Calculated properties

A substitutional tungsten impurity at the niobium site (W_{Nb}) (site 2 of 3) in Nb5SnGe2 [No. 69] (1 in every 20 substituted) was studied in rev-vdW-DF2, where its density of states within about 0.4 eV of the Fermi energy equals 0.496 states/eV per atom.
Within hybrid DFT (HSE06), Nb substituting for In in rock-salt InAs [Fm-3m] (1 in 16) is found to have a density of states within about 0.4 eV of the Fermi energy of 0.385 states/eV per atom.
HfAu2Al [No. 225] was studied in r2SCAN+SOC, where its density of states within about 0.4 eV of the Fermi energy equals 0.272 states/eV per atom.
Within DFT (r2SCAN), a neutral O interstitial in HfTaNbN3 [P3m1] (48-atom cell) is found to have a density of states within about 0.4 eV of the Fermi energy of 0.272 states/eV per atom.
Within DFT (PBEsol), neutral copper in an interstitial position (Cu_{i}) in monoclinic tungsten diphosphide (supercell size: 36 atoms) (remark: doubtful: the average over energy may be far from the value at the Fermi level itself, and can even change the other way) is found to have a density of states within about 0.4 eV of the Fermi energy of 0.286 states/eV per atom.
Br substituting for Te (4-fold site) in Sc3Te4 [Pbam] (1 in 16) was studied in r2SCAN+SOC, where its density of states within about 0.4 eV of the Fermi energy equals 0.448 states/eV per atom.
Within SOGGA, a neutral Ta vacancy (site 3 of 3) in Ta3MoAs3P [Cm] (24-atom cell) is found to have a density of states within about 0.4 eV of the Fermi energy of 0.366 states/eV per atom.
NbRuN [No. 129] was studied in GAM, where its density of states within about 0.4 eV of the Fermi energy equals 0.740 states/eV per atom.
Within DFT (PBEsol), Au3Zn13 [No. 38] is found to have a density of states within about 0.4 eV of the Fermi energy of 0.307 states/eV per atom.
Within hybrid DFT (HSE06), SrPdSi3 [No. 107] is found to have a density of states within about 0.4 eV of the Fermi energy of 0.279 states/eV per atom.
A neutral missing phosphorus atom (v_{P}) (4-fold site) in Ca2ScRh7P3 [No. 119] (supercell size: 26 atoms) was studied in DFT (r2SCAN), where its density of states within about 0.4 eV of the Fermi energy equals 0.629 states/eV per atom.
Ca3LaPt2Si2 [No. 6] was studied in DFT (r2SCAN), where its density of states within about 0.4 eV of the Fermi energy equals 0.553 states/eV per atom, its Hill shear modulus equals 22.23 GPa, its Young's modulus (Voigt–Reuss–Hill average) equals 59.29 GPa, its maximum zone-centre phonon frequency ω_max of the modelled cell equals 329.2 1/cm, its mixing enthalpy with respect to P21/m Ca2PtSi and P21/m La2PtSi equals 5.494 meV/atom and its isotropic Poisson ratio (VRH) equals 0.333.